First-principles data

Crystal & Symmetry & Theory & Total magnetic moment per atom [Bohr magnetons per atom] \\
\hline
AuCuFe$_{2}$O$_{4}$ & No. 187 & LDA+U & 1.2 \\